Relaxed structures from a DFT study of Ru on Si's site at the 30° Shockley partial in Si (Fd-3m)

They can include metastable forms and reference structures, such as a clean host or a free molecule. Learned potentials proposed many of the starting structures, and made any amorphous part.

The defect in the dipole's cell (RuSi575, charge +2), relaxed in r2SCAN:
576
Lattice="20.5541 -18.8822 0.9265 19.5229 18.8822 -0.7957 0 0 15.3992" pbc="T T T"
Si 11.989 9.031 -0.321
Si 25.366 9.015 -0.174
Si 14.228 9.812 -0.213
Si 27.575 9.811 -0.25
Si 14.251 12.18 -0.206
Si 16.552 3.535 -0.077
Si 16.498 5.893 -0.15
Si 23.18 5.882 -0.108
Si 18.724 6.67 -0.118
Si 25.394 6.663 -0.15
Si 18.702 9.029 -0.143
Si 20.927 9.808 -0.135
Si 20.934 12.167 -0.116
Si 16.491 12.956 -0.136
Si 23.154 12.95 -0.138
Si 16.548 15.318 -0.071
Si 23.189 15.309 -0.075
Si 21.031 2.744 -0.027
Si 23.245 3.527 -0.04
Si 18.79 16.109 -0.039
Si 12.376 -0.408 0.144
Si 18.927 -0.392 0.096
Si 25.757 -0.379 0.117
Si 14.549 0.393 0.076
Si 21.138 0.388 0.089
Si 28.019 0.421 0.112
Si 19.055 -2.747 0.19
Si 12.421 -2.775 0.268
Si 25.793 -2.731 0.281
Si 28.086 -6.661 0.408
Si 10.287 -6.032 0.437
Si 10.28 -3.723 0.435
Si 30.314 -3.455 0.444
Si 30.314 -5.841 0.504
Si 8.05 -6.735 0.558
Si 5.872 -2.771 0.664
Si 32.587 -2.757 0.692
Si 5.945 -0.389 0.839
Si 32.701 -0.39 0.907
Si 3.776 0.412 0.929
Si 39.523 -0.404 1.053
Si 37.328 0.41 1.086
Si 4.062 2.766 1.158
Si 6.33 3.532 1.238
Si 6.377 5.897 1.32
Si 33.11 3.585 1.437
Si 33.136 5.93 1.481
Si 8.625 6.649 1.52
Si 28.724 6.683 1.631
Si 28.698 9.03 1.644
Si 10.872 9.842 1.577
Si 9.18 -0.62 1.712
Si 10.948 2.697 1.68
Si 13.134 5.883 1.681
Si 15.352 9.035 1.727
Si 31.066 2.473 1.841
Si 13.173 3.52 1.765
Si 26.584 3.526 1.829
Si 19.844 5.885 1.817
Si 26.52 5.881 1.762
Si 15.364 6.672 1.758
Si 22.063 6.663 1.812
Si 22.037 9.019 1.788
Si 17.584 9.813 1.776
Si 24.254 9.797 1.755
Si 24.252 12.149 1.771
Si 17.598 12.175 1.794
Si 19.828 12.956 1.815
Si 17.683 2.748 1.871
Si 24.376 2.743 1.884
Si 19.903 3.528 1.883
Si 19.878 15.315 1.883
Si 22.104 16.108 1.869
Si 15.599 -0.396 2.048
Si 22.302 -0.394 2.002
Si 11.241 0.372 2.04
Si 17.808 0.394 2.014
Si 24.519 0.389 1.982
Si 17.969 -16.102 2.082
Si 20.193 -15.312 2.067
Si 20.189 -3.528 2.122
Si 15.727 -2.75 2.133
Si 22.41 -2.749 2.132
Si 29.227 -0.211 2.149
Si 20.247 -12.95 2.151
Si 15.823 -12.16 2.203
Si 22.477 -12.169 2.167
Si 15.824 -9.808 2.232
Si 22.499 -9.804 2.201
Si 18.041 -9.022 2.196
Si 24.733 -9.022 2.249
Si 18.02 -6.667 2.184
Si 24.734 -6.651 2.231
Si 13.571 -5.903 2.245
Si 20.239 -5.885 2.177
Si 13.527 -3.549 2.195
Si 26.966 -3.471 2.236
Si 26.97 -5.852 2.31
Si 9.167 -2.879 2.325
Si 29.214 -2.617 2.331
Si 29.199 -9.851 2.404
Si 11.389 -9.066 2.352
Si 11.374 -6.727 2.372
Si 31.437 -6.658 2.46
Si 6.942 -5.96 2.498
Si 6.959 -3.619 2.541
Si 33.678 -5.887 2.622
Si 33.712 -3.512 2.66
Ru 31.513 0.29 2.729
Si 7.248 0.37 2.69
Si 35.969 -2.757 2.766
Si 2.702 -0.404 2.846
Si 36.113 -0.387 2.935
Si 0.507 0.404 2.89
Si 33.969 0.586 2.998
Si 7.476 2.709 3.148
Si 34.247 2.883 3.333
Si 32.027 6.713 3.42
Si 9.747 3.436 3.537
Si 29.847 3.623 3.542
Si 9.752 5.827 3.478
Si 11.988 9.033 3.529
Si 29.812 5.952 3.551
Si 11.987 6.652 3.579
Si 14.223 9.827 3.634
Si 27.588 9.8 3.589
Si 14.237 12.203 3.64
Si 14.318 2.74 3.732
Si 16.493 5.888 3.699
Si 23.188 5.882 3.736
Si 18.72 6.667 3.731
Si 25.402 6.668 3.687
Si 18.703 9.027 3.704
Si 25.372 9.02 3.67
Si 20.928 9.808 3.713
Si 20.94 12.168 3.73
Si 16.478 12.971 3.712
Si 23.164 12.95 3.708
Si 21.035 2.745 3.817
Si 27.679 2.759 3.772
Si 16.546 3.528 3.774
Si 23.248 3.526 3.799
Si 16.521 15.337 3.774
Si 23.212 15.311 3.768
Si 18.764 16.114 3.809
Si 18.964 -0.391 3.93
Si 21.173 0.39 3.917
Si 27.759 0.394 3.892
Si 21.274 -16.111 3.988
Si 16.926 -15.26 4.037
Si 23.515 -15.319 4.014
Si 19.063 -2.747 4.036
Si 12.226 -0.425 4.048
Si 25.568 -0.392 3.957
Si 14.441 0.389 3.954
Si 23.577 -12.958 4.097
Si 16.937 -12.917 4.113
Si 19.153 -12.147 4.084
Si 19.158 -9.794 4.118
Si 21.38 -9.02 4.123
Si 21.362 -6.663 4.109
Si 16.905 -5.889 4.11
Si 23.588 -5.888 4.14
Si 16.852 -3.534 4.058
Si 23.544 -3.531 4.077
Si 12.415 -2.771 4.124
Si 25.768 -2.74 4.121
Si 25.818 -12.185 4.162
Si 12.508 -9.836 4.246
Si 25.846 -9.816 4.186
Si 14.713 -9.029 4.166
Si 14.693 -6.678 4.158
Si 28.084 -9.037 4.303
Si 28.092 -6.657 4.259
Si 10.245 -5.913 4.292
Si 10.223 -3.552 4.297
Si 30.336 -3.46 4.293
Si 8.047 -6.732 4.405
Si 30.327 -5.844 4.359
Si 5.915 -2.792 4.505
Si 32.602 -2.717 4.588
Si 6.125 -0.429 4.627
Si 3.914 0.393 4.73
Si 32.838 -0.352 4.832
Si 39.419 -0.394 4.905
Si 37.2 0.417 4.932
Si 30.683 0.686 4.942
Si 4.082 2.757 4.996
Si 6.345 3.522 5.072
Si 6.385 5.891 5.161
Si 33.104 3.647 5.268
Si 33.125 5.976 5.337
Si 8.63 6.649 5.365
Si 10.873 9.842 5.43
Si 10.923 2.684 5.546
Si 30.891 2.919 5.5
Si 13.126 5.872 5.533
Si 28.712 6.694 5.51
Si 28.695 9.038 5.506
Si 13.16 3.504 5.62
Si 26.506 5.898 5.616
Si 15.359 6.666 5.606
Si 15.35 9.033 5.569
Si 22.038 9.017 5.635
Si 17.584 9.812 5.621
Si 24.255 9.794 5.602
Si 24.249 12.145 5.623
Si 17.6 12.176 5.632
Si 17.688 2.748 5.716
Si 24.352 2.748 5.739
Si 19.906 3.528 5.729
Si 26.551 3.547 5.676
Si 19.847 5.885 5.663
Si 22.066 6.662 5.657
Si 19.832 12.956 5.657
Si 19.882 15.317 5.716
Si 22.111 16.109 5.704
Si 17.834 0.395 5.835
Si 17.95 -16.108 5.946
Si 20.18 -15.317 5.927
Si 15.634 -0.396 5.853
Si 22.258 -0.396 5.875
Si 28.872 -0.398 5.881
Si 24.457 0.393 5.866
Si 20.235 -12.956 6.004
Si 22.465 -12.174 6.021
Si 18.041 -9.019 6.048
Si 18.017 -6.665 6.039
Si 20.237 -5.887 6.029
Si 13.533 -3.553 6.042
Si 20.183 -3.53 5.974
Si 15.733 -2.75 5.974
Si 22.403 -2.751 5.983
Si 11.093 0.353 5.989
Si 15.821 -12.145 6.052
Si 15.822 -9.796 6.085
Si 22.488 -9.812 6.052
Si 24.721 -9.036 6.101
Si 24.713 -6.673 6.08
Si 13.576 -5.906 6.087
Si 26.911 -3.526 6.083
Si 11.389 -9.068 6.176
Si 11.377 -6.73 6.173
Si 26.945 -5.89 6.158
Si 29.146 -2.726 6.162
Si 29.2 -9.85 6.253
Si 31.439 -6.659 6.317
Si 9.144 -2.871 6.302
Si 6.938 -5.963 6.351
Si 6.943 -3.624 6.419
Si 33.676 -5.879 6.484
Si 33.716 -3.502 6.551
Si 35.972 -2.747 6.636
Si 2.747 -0.401 6.629
Si 7.09 0.397 6.638
Si 0.542 0.404 6.676
Si 36.052 -0.374 6.841
Si 33.818 0.481 6.931
Si 9.141 -0.618 6.954
Si 7.449 2.726 7.017
Si 34.137 2.816 7.169
Si 9.745 5.832 7.331
Si 32.022 6.735 7.29
Si 9.732 3.445 7.392
Si 29.815 5.944 7.435
Si 11.984 6.65 7.429
Si 11.991 9.029 7.378
Si 27.575 9.812 7.44
Si 29.821 3.601 7.474
Si 16.501 5.891 7.546
Si 25.39 6.67 7.545
Si 25.365 9.02 7.523
Si 14.228 9.817 7.479
Si 14.25 12.188 7.483
Si 14.334 2.74 7.579
Si 27.644 2.777 7.613
Si 16.556 3.533 7.621
Si 23.177 5.885 7.589
Si 18.727 6.669 7.58
Si 18.705 9.028 7.551
Si 20.93 9.806 7.562
Si 20.936 12.166 7.578
Si 23.156 12.948 7.558
Si 16.492 12.961 7.555
Si 16.549 15.323 7.618
Si 23.19 15.307 7.618
Si 21.024 2.745 7.671
Si 23.235 3.53 7.656
Si 18.789 16.111 7.652
Si 21.286 -16.114 7.829
Si 12.38 -0.408 7.845
Si 18.922 -0.392 7.794
Si 25.585 -0.397 7.798
Si 14.555 0.393 7.776
Si 21.13 0.389 7.784
Si 27.771 0.428 7.762
Si 16.852 -15.309 7.884
Si 23.526 -15.325 7.853
Si 23.581 -12.963 7.94
Si 19.128 -12.171 7.935
Si 16.844 -3.53 7.91
Si 23.532 -3.535 7.929
Si 19.055 -2.747 7.888
Si 16.903 -12.95 7.963
Si 25.823 -12.194 8.006
Si 19.146 -9.811 7.969
Si 25.845 -9.824 8.035
Si 14.708 -9.024 8.021
Si 21.371 -9.031 7.974
Si 14.683 -6.674 8.013
Si 21.356 -6.671 7.961
Si 16.896 -5.885 7.963
Si 23.582 -5.895 7.991
Si 12.423 -2.775 7.967
Si 25.757 -2.749 7.974
Si 12.491 -9.804 8.106
Si 28.085 -6.664 8.111
Si 10.289 -6.034 8.136
Si 10.282 -3.724 8.134
Si 28.083 -9.044 8.153
Si 30.32 -5.845 8.209
Si 30.321 -3.457 8.157
Si 8.05 -6.735 8.253
Si 5.875 -2.776 8.36
Si 32.588 -2.707 8.483
Si 5.945 -0.393 8.529
Si 3.776 0.411 8.612
Si 39.509 -0.398 8.716
Si 37.305 0.411 8.742
Si 32.772 -0.358 8.904
Si 4.064 2.764 8.854
Si 6.331 3.53 8.937
Si 6.377 5.896 9.019
Si 33.105 3.623 9.148
Si 33.13 5.96 9.191
Si 8.626 6.648 9.22
Si 10.875 9.837 9.278
Si 9.179 -0.621 9.412
Si 10.95 2.697 9.38
Si 30.901 2.885 9.409
Si 13.135 5.881 9.38
Si 28.696 6.735 9.358
Si 15.356 9.031 9.417
Si 28.685 9.067 9.356
Si 13.175 3.518 9.465
Si 26.547 3.549 9.543
Si 19.847 5.885 9.518
Si 26.503 5.903 9.469
Si 15.367 6.668 9.453
Si 22.067 6.663 9.516
Si 22.039 9.019 9.489
Si 17.587 9.811 9.47
Si 24.257 9.798 9.457
Si 24.252 12.149 9.471
Si 17.603 12.173 9.484
Si 19.833 12.954 9.509
Si 17.686 2.749 9.573
Si 24.349 2.748 9.59
Si 19.907 3.528 9.588
Si 19.885 15.314 9.573
Si 22.109 16.108 9.563
Si 22.264 -0.397 9.715
Si 28.811 -0.38 9.722
Si 11.241 0.37 9.739
Si 17.815 0.395 9.72
Si 24.463 0.393 9.705
Si 17.954 -16.111 9.78
Si 20.182 -15.319 9.763
Si 20.238 -12.959 9.849
Si 20.181 -3.531 9.824
Si 22.399 -2.752 9.836
Si 15.73 -2.748 9.835
Si 15.605 -0.393 9.751
Si 15.82 -12.151 9.907
Si 22.468 -12.179 9.866
Si 15.822 -9.801 9.934
Si 22.487 -9.816 9.901
Si 18.039 -9.022 9.897
Si 24.72 -9.04 9.949
Si 18.017 -6.667 9.886
Si 24.709 -6.677 9.931
Si 13.572 -5.899 9.947
Si 20.235 -5.888 9.878
Si 13.528 -3.546 9.896
Si 26.901 -3.529 9.937
Si 26.94 -5.893 10.01
Si 9.166 -2.881 10.024
Si 29.124 -2.71 10.018
Si 30.877 0.616 9.972
Si 29.2 -9.853 10.104
Si 11.388 -9.057 10.061
Si 11.374 -6.72 10.076
Si 31.448 -6.664 10.161
Si 6.945 -5.967 10.201
Si 6.959 -3.624 10.241
Si 33.695 -5.906 10.329
Si 33.744 -3.541 10.382
Si 7.243 0.368 10.386
Si 36.008 -2.772 10.476
Si 2.707 -0.403 10.527
Si 0.514 0.404 10.562
Si 36.281 -0.416 10.674
Si 34.121 0.397 10.732
Si 7.475 2.707 10.847
Si 34.201 2.768 11.007
Si 32.031 6.719 11.141
Si 9.746 3.434 11.236
Si 9.751 5.825 11.178
Si 11.99 9.028 11.229
Si 29.808 3.709 11.319
Si 29.795 6.017 11.283
Si 11.986 6.648 11.278
Si 14.231 9.804 11.33
Si 27.589 9.799 11.317
Si 14.255 12.169 11.334
Si 14.319 2.74 11.432
Si 16.494 5.889 11.399
Si 23.189 5.883 11.446
Si 18.722 6.668 11.432
Si 25.402 6.673 11.405
Si 18.703 9.028 11.403
Si 25.37 9.024 11.379
Si 20.929 9.808 11.413
Si 20.94 12.169 11.429
Si 16.493 12.95 11.411
Si 23.163 12.951 11.408
Si 21.038 2.746 11.527
Si 27.665 2.769 11.465
Si 16.546 3.529 11.475
Si 23.251 3.527 11.519
Si 16.553 15.31 11.474
Si 23.211 15.312 11.468
Si 18.789 16.106 11.508
Si 18.968 -0.389 11.645
Si 21.178 0.392 11.645
Si 27.716 0.404 11.633
Si 21.275 -16.113 11.681
Si 16.882 -15.309 11.732
Si 23.516 -15.321 11.709
Si 19.065 -2.745 11.741
Si 12.225 -0.424 11.749
Si 25.541 -0.395 11.667
Si 14.441 0.39 11.655
Si 16.919 -12.952 11.811
Si 23.577 -12.96 11.794
Si 19.138 -12.169 11.783
Si 19.148 -9.81 11.818
Si 21.372 -9.031 11.823
Si 21.354 -6.671 11.811
Si 16.906 -5.887 11.812
Si 23.58 -5.895 11.842
Si 16.853 -3.533 11.76
Si 23.531 -3.537 11.781
Si 12.414 -2.77 11.825
Si 25.751 -2.746 11.828
Si 25.818 -12.186 11.861
Si 25.845 -9.818 11.886
Si 14.715 -9.024 11.87
Si 14.694 -6.674 11.861
Si 12.51 -9.831 11.955
Si 28.084 -9.04 12.003
Si 28.093 -6.66 11.957
Si 10.243 -5.911 11.997
Si 30.33 -5.842 12.049
Si 10.221 -3.55 11.999
Si 30.344 -3.455 11.992
Si 8.047 -6.733 12.119
Si 5.915 -2.794 12.204
Si 32.636 -2.745 12.3
Si 6.119 -0.429 12.325
Si 3.906 0.393 12.428
Si 30.956 0.601 12.429
Si 33.019 -0.416 12.628
Si 39.507 -0.407 12.611
Si 37.324 0.403 12.646
Si 4.081 2.757 12.694
Si 6.343 3.521 12.77
Si 6.385 5.89 12.86
Si 33.14 3.602 12.965
Si 33.147 5.942 13.035
Si 30.948 2.838 13.149
Si 8.63 6.647 13.064
Si 10.873 9.841 13.127
Si 10.921 2.684 13.245
Si 13.125 5.872 13.234
Si 28.703 9.019 13.237
Si 13.158 3.504 13.32
Si 26.518 5.89 13.329
Si 15.359 6.663 13.308
Si 28.733 6.667 13.275
Si 15.352 9.027 13.273
Si 22.036 9.019 13.338
Si 17.585 9.807 13.324
Si 24.253 9.796 13.309
Si 24.247 12.147 13.327
Si 17.604 12.169 13.34
Si 17.687 2.75 13.419
Si 19.906 3.53 13.434
Si 26.583 3.539 13.404
Si 19.845 5.886 13.366
Si 22.064 6.664 13.363
Si 19.834 12.953 13.36
Si 19.889 15.313 13.424
Si 22.116 16.109 13.409
Si 29.03 -0.345 13.481
Si 17.831 0.396 13.542
Si 24.379 2.743 13.454
Si 17.963 -16.112 13.637
Si 20.186 -15.314 13.62
Si 15.632 -0.396 13.556
Si 22.295 -0.392 13.6
Si 24.511 0.391 13.613
Si 20.241 -12.955 13.702
Si 22.469 -12.171 13.719
Si 18.043 -9.02 13.748
Si 18.02 -6.665 13.74
Si 20.239 -5.885 13.732
Si 13.532 -3.553 13.743
Si 20.188 -3.527 13.678
Si 15.732 -2.75 13.676
Si 22.41 -2.748 13.693
Si 11.088 0.353 13.688
Si 15.83 -12.152 13.751
Si 15.827 -9.802 13.784
Si 22.492 -9.808 13.752
Si 24.725 -9.03 13.8
Si 24.721 -6.665 13.779
Si 13.575 -5.906 13.789
Si 26.927 -3.508 13.779
Si 29.161 -2.69 13.845
Si 11.39 -9.069 13.885
Si 11.377 -6.731 13.876
Si 26.954 -5.877 13.854
Si 29.2 -9.852 13.953
Si 31.442 -6.659 14.013
Si 9.141 -2.869 14.003
Si 6.934 -5.959 14.058
Si 6.94 -3.62 14.122
Si 33.696 -5.926 14.176
Si 33.75 -3.57 14.217
Si 36.002 -2.778 14.328
Si 2.762 -0.402 14.344
Si 7.082 0.397 14.34
Si 0.563 0.402 14.403
Si 36.223 -0.418 14.552
Si 34.046 0.419 14.597
Si 9.136 -0.616 14.654
Si 7.446 2.726 14.717
Si 34.186 2.78 14.869
Si 9.743 5.832 15.031
Si 32.037 6.708 14.982
Si 9.73 3.444 15.092
Si 11.982 6.651 15.129
Si 29.881 5.796 15.158
Si 14.331 2.74 15.279
Si 27.73 2.748 15.316
Si 29.978 3.391 15.264
Si 21.289 -16.112 15.529
Si 16.875 -15.309 15.581
Si 23.528 -15.323 15.552
Si 23.584 -12.961 15.64
Si 19.139 -12.166 15.635
Si 16.844 -3.532 15.61
Si 23.56 -3.52 15.631
Si 16.919 -12.952 15.662
Si 25.824 -12.192 15.706
Si 19.154 -9.807 15.669
Si 25.847 -9.821 15.734
Si 14.709 -9.032 15.719
Si 21.379 -9.023 15.674
Si 14.683 -6.681 15.712
Si 21.368 -6.663 15.661
Si 16.895 -5.888 15.662
Si 23.597 -5.881 15.691
Si 12.496 -9.826 15.802
Si 28.083 -9.041 15.852
